We ran HSE12 on a (100) thin film of SnHfSc (~8 Å thick ({110} of the parent tetragonal lattice), outermost Sc replaced by Lu) and found that its calculated bandgap energy is 0.00 eV. When the PtY₅Te₄ (110) surface (I4/mmm) (8.9 Å thick layer) is calculated with r²SCAN, the work function is 3.09 eV. We ran r²SCAN on the ZnNiCoTi (110) surface (F-43m) (4.1 Å thick layer) and found that its average nearest-neighbor distance ⟨d_NN⟩ is 2.295 Å, its height difference between the highest and lowest nuclei in the film is 2.359 Å and its minimum atomic pair distance r_min is 2.198 Å. When the Sn₃Co₂RuSc₃ (10-10) surface (P-62m) (19.2 Å thick layer) is calculated with BEEF-vdW (remark: doubtful: it includes the strain energy of another functional's geometry), the surface energy is 1.42 J/m². When a germanium dopant on an arsenic site in ordered AlP₀.₅As₀.₅ (P-6m2) (1 out of 9) is calculated with r²SCAN, the a is 3.653 Å, the cell length c is 5.902 Å, the ⟨d_NN⟩ (dopant site, 6-fold coordination) is 2.626 Å and the relative variation of the volume per atom is 0.286 %. When the Ga₂CoTi (001) surface (Cmcm) (12.3 Å thick layer) is calculated with r²SCAN, the surface energy is 1.93 J/m². When K4Mg4As2BiSb (I4mm) is calculated with r2SCAN+SOC, the electron effective mass m* is 0.17 m₀. When Zr₂S₃ (R-3) is calculated with GGA-PBEsol, the density of states within about 0.4 eV of the Fermi energy is 0.419 states/eV per atom. We ran r²SCAN on a chlorine dopant on an oxygen site (site 4 of 5) in NaNb₃O₈ (sodium triniobate) (Pmmn) (1 out of 32) and found that its a is 3.874 Å, its unit cell dimension b is 8.802 Å, its cell length c is 10.26 Å, its ⟨d_NN⟩ (dopant site, 2-fold coordination) is 2.362 Å and its relative variation of the volume per atom is 2.437 %. When a gold dopant on a palladium site (site 3 of 3) in ZnPd₅Ti₄ (P4/mmm) (1 out of 20) is calculated with GGA-PBEsol, the density of states within about 0.4 eV of the Fermi energy is 0.975 states/eV per atom. When Ga₂Ag₂SSe₃ (P1) is calculated with PET-OMat-S (machine-learned potential), the formation energy is -0.35 eV/atom. We ran HISS on a neutral nitrogen vacancy (site 2 of 3) in Nb₃Ta₂C₂N₃ (P3m1) (40 atoms per supercell) and found that its density of states within about 0.4 eV of the Fermi energy is 0.340 states/eV per atom.